{"compound": "tetragonal AuHfPd", "space_group": "P4/nmm", "system": "Mössbauer hyperfine parameters of 197Au", "method": "r2SCAN meta-GGA", "quadrupole splitting (Au) [mm/s]": -2.12, "field gradient Vzz (Au) [×10²¹ V/m²]": -20.0, "field gradient's asymmetry (Au)": 0.00}
{"compound": "Ba(O2)3", "space_group": "C2/c", "method": "GW (G0W0@r²SCAN)", "theoretical band gap [eV]": 1.57}